DFT results

At the r2SCAN+rVV10 with HSE06 band edges level, PbO on SbI3 (remark: this method failed a lab check: barrier for holes) shows a valence band step from PbO to SbI3 of -0.979 eV.

At the r2SCAN+rVV10 level, the TiN(100)/AgCoO2(10-10) interface shows a d_min (film–substrate) of 1.85 Å and an interfacial dipole energy of -1.83 eV.

At the r2SCAN+rVV10 level, R-3m SrZrN2(10-14) on Fm-3m PbTe(110) shows an ideal work of separation of 0.666 J m⁻², a d_min (film–substrate) of 2.29 Å and an interfacial dipole energy of -1.54 eV.

According to r2SCAN+rVV10, the Sb2Te(0001)/ZrSe3(001) interface has a d_min (film–substrate) of 3.70 Å and an interfacial dipole energy of -0.613 eV.

According to r2SCAN+rVV10, the HfPdSn(110)/InGaP2(112) [zincblende (110)] interface has an ideal work of separation of 2.03 J m⁻², a d_min (film–substrate) of 2.47 Å and an interfacial dipole energy of -0.376 eV.

At the r2SCAN with HSE06 band edges level, TiC in contact with GaP(001) (remark: this method failed a lab check: a barrier's change between two contacts on one III–V crystal; this method failed a lab check: a barrier's change between two nitrides or other such compounds on Si or Ge) shows a Schottky barrier to the conduction band of 0.963 eV and a Schottky barrier to the valence band of 1.27 eV.

At the r2SCAN+rVV10 with HSE06 band edges level, SrTiO3(100) with a Cs2TeBr6(100) overlayer shows a valence band step from SrTiO3 to Cs2TeBr6 of 2.08 eV and a conduction band step from SrTiO3 to Cs2TeBr6 of 1.18 eV.

At the r2SCAN+rVV10 level, P42/mnm TaO2(100) on I-42d CuGaSe2(103) (remark: this method failed a lab check: work of separation) shows an ideal work of separation of 0.798 J m⁻².

According to r2SCAN+rVV10, CuZn(110) in contact with TiN(001) has an ideal work of separation of 1.64 J m⁻², a work of adhesion (capped at twice the metal surface energy) of 1.64 J m⁻², a wetting angle of 88.9 degrees and an interface spacing of 2.57 Å.

At the r2SCAN+rVV10 level, the orthorhombic BaTiO3(100)/Cs2Se3(010) interface shows an ideal work of separation of 0.692 J m⁻², a d_min (film–substrate) of 2.78 Å and an interfacial dipole energy of 2.08 eV.

According to r2SCAN+rVV10, the BAs(100)/Lu2Ti2O7(100) interface, fit 2 has an ideal work of separation of 2.12 J m⁻², a d_min (film–substrate) of 1.31 Å and an interfacial dipole energy of -0.105 eV.

At the r2SCAN+rVV10 with HSE06 band edges level, a Co2Si(101) contact to Sr2Si(001) (remark: this method failed a lab check: a barrier's change between two metals on one substrate) shows a Schottky barrier to the conduction band of 0.466 eV and a Schottky barrier to the valence band of 0.326 eV.

According to r2SCAN+rVV10, the TlBr(110)/CuGaSe2(110) interface has an ideal work of separation of 0.447 J m⁻², a d_min (film–substrate) of 2.54 Å and an interfacial dipole energy of -0.847 eV.

According to DFT-r2SCAN, TiSi2 in contact with Ge(001) has an interfacial energy of 1.27 J m⁻².

According to r2SCAN+rVV10, the Ni3Sn4(100)/MgSiAs2(110) interface has a d_min (film–substrate) of 2.30 Å and an interfacial dipole energy of -0.464 eV.

According to r2SCAN+rVV10, the FeCo(110)/Ar(100) interface (remark: this method failed a lab check: work of separation) has an ideal work of separation of 0.169 J m⁻².